Calculated properties

Formula & System & Theory & Remark & Result \\
\hline
CH$_3$O(ads) → HCHO(ads) + H(ads) on Si-terminated IrSi(011) (axes b < a < c) & - & rev-vdW-DF2 & this method missed its lab check & activation energy from the adsorbed reactant 1.25 eV \\
TiN(111), with a full layer of O in the places of the next N, and H on one O in three & C atom (in C5H9N2, which has no bond to the surface; bonded to H, C and N; one of 2 alike) of reacted 1,3-dimethylimidazol-2-ylidene (turned into C5H9N2 (with H from the slab, with no bond to the surface)), coverage 1.08 per nm² & PBEsol ΔSCF on r²SCAN+rVV10 geometries & its lab check passed, but had no case like this; an idealized termination; other products may be lower; the hole is probably overscreened in this small cell; a charge-transfer final state, so the main line may lie higher & binding energy of the C 1s photoemission line (zero at the Fermi level, calibrated using one measured line) 286.57 eV \\
amorphous indium gallium zinc oxide with an atomic ratio of In:Ga:Zn = 2:1:3 & Ga atom (bonded to 4 O; 3.85 Å from the defect) at an O vacancy (charge +2; the missing O was bonded to 2 In and 2 Zn; nearest metals Zn at 2.5 Å, Zn at 2.5 Å, In at 2.5 Å, In at 3.0 Å and Zn at 3.1 Å) & HSE06 on r²SCAN geometries & such values missed their lab check; a learned potential made the glass & quadrupole interaction constant C_Q of the ⁷¹Ga nucleus -9.6 MHz \\
non-crystalline In-Zn oxide of metal composition In:Zn = 1:3 & Zn atom (bonded to 4 O; 2.33 Å from the defect) at interstitial H (charge +1; as a hydroxyl; nearest metals Zn at 2.3 Å, In at 2.7 Å, Zn at 2.7 Å, Zn at 2.8 Å and In at 2.8 Å) & HSE06 on r²SCAN geometries & such values missed their lab check; a learned potential made the glass & ⁶⁷Zn quadrupolar coupling constant C_Q 27.9 MHz \\